Calculated properties

crystal  space group  functional  remark  magnetization M [μB per atom]
ZrTa<sub>2</sub>C<sub>2</sub>  R-3m, no. 166  r2SCAN  -  0.0
Ta<sub>8</sub>CoSi<sub>3</sub>  P4/nnc, no. 126  r2SCAN  the magnetic order is undecided  0.0
TiNbNH  P3m1, no. 156  r2SCAN  -  0.0
Zr<sub>6</sub>Re<sub>6</sub>AlSi<sub>5</sub>  P-62m, no. 189  PBEsol  -  0.0